{"formula": "Nb48Si15As", "sg": "P1", "case": "(110) surface", "xc": "DFT-r2SCAN", "surface energy γ [J m-2]": 2.17}